First-principles data

crystal & case & theory & remark & result \\
\hline
otherwise clean Si0.5Ge0.5(001)-2×1 & reaction Cl* + H* → HCl(g) (recombinative desorption) at the two atoms of one dimer (Si-Cl and Si-H), 2.46 nm² cell & RPBE//r²SCAN+rVV10 & r2SCAN+rVV10 missed its lab check on barriers; a lower path may exist; one random arrangement of the alloy; the saddle may be that of another motion & E$_a$ 2.49 eV; reverse barrier height with respect to the products in their adsorbed state -0.07 eV; effective energy barrier including the desorption step (largest climb from any state to any later state) 2.57 eV \\
low-cristobalite SiO$_2$(101) carrying 4.9 single (Q³) SiOH groups per 100 Å² & reaction O-GaMe2* + Me2NNH2 → O-GaMe(NHNMe2)* + CH4 (co-reactant's ligand exchange; following O-H* + GaMe3 → O-GaMe2* + CH4; the grafted Ga is bonded to one O and one OH of the surface), A$_{cell}$ = 1.63 nm² & HSE06-D3(BJ)//r²SCAN+rVV10 & r2SCAN+rVV10 missed its lab check on barriers & E(TS) − E(adsorbed reactants) 1.30 eV; TS energy relative to isolated reactants -0.01 eV; back-reaction barrier from the surface-bound products 0.82 eV \\